First-principles data

| Formula | Symmetry | Case | Method | Result | experiment |
|---|---|---|---|---|---|
| Rb2SiAs2 | Ibam | - | a fit to the RPA's screening (on r2SCAN's bands) | screening parameter μ 1.11 Å⁻¹ | - |
| Co2FeY2 | Immm, #71 | - | r2SCAN+DMFT at 600 K with a fixed double counting, paramagnetic, with an assumed rate for phonons | ρ (paramagnetic, DMFT, T = 600 K) 117 μΩ cm; Seebeck coefficient S of the paramagnetic phase at T = 600 K from DMFT 4 μV K⁻¹ | - |
| AlSiTe3 | P-31m, #162 | - | r2SCAN, of the electrons alone, at long wavelengths | linear birefringence 0.820; refractive index n 3.082 | - |
| Ca5N5V | Pbcm, #57 | - | r2SCAN meta-GGA | bulk modulus B 101 GPa | - |
| PdSc | Pm-3m, #221 | - | r2SCAN meta-GGA | r2SCAN electron-phonon resistivity at 300 K in the lowest-resistivity direction, including any SOC correction 10.77 μΩ cm | - |
| Al2GeTe | P-4m2, #115 | (112)-oriented surface | r2SCAN meta-GGA | ionization potential 5.1 eV | - |
| Lu2Sn2O7 | Fd-3m | - | Boltzmann equation in r2SCAN | Wigner coherence term as a fraction of the total lattice thermal conductivity at 300 K (r2SCAN, Boltzmann transport) 24.31 %; ratio of largest to smallest principal lattice thermal conductivity at 300 K from the phonon Boltzmann equation at the r²SCAN level 1.00; lowest directional κL at 300 K (r2SCAN, phonon BTE) 2.41 W/(m·K); ⟨Γ/ω⟩ (phonon BTE, r2SCAN, 300 K) 5.25 %; directionally averaged lattice thermal conductivity κL at 300 K from the r2SCAN phonon BTE 2.41 W/(m·K); r2SCAN orientationally averaged lattice thermal conductivity κ_lat for 20 nm grains at 300 K 1.49 W/(m·K) | - |
| Ga2InY2 | P4/mbm, #127 | (301)-oriented surface | r2SCAN meta-GGA | WF 3.7 eV | - |
| Ge4Pd4Zr3 | Immm, #71 | - | DFT (PBEsol) | E_form -0.8 eV/atom | - |
| AlCMn3 | Pm-3m, #221 | - | r2SCAN meta-GGA | site magnetic moment (max.) 2.96 μB; Js 0.00 T; absolute value of the spin polarization at EF 0.00 %; min(E_non-FM) − EFM -16 meV per magnetic atom | ordered moment 1.25 μB (perovskite type, for Mn), saturation moment per atom 0.756 μB |
| B2Mg2Rh5Si | P4/mbm, #127 | - | r2SCAN meta-GGA | E_form -0.8 eV/atom | - |
| Cu3H2Mo2O10 | P-1, #2 | - | r2SCAN+U | ρ 4.35 g/cm3; formation energy with respect to competing phases -9 meV/atom | Cu3H2Mo2O10 (lindgrenite, P21/c): density 4.26 g/cm³ |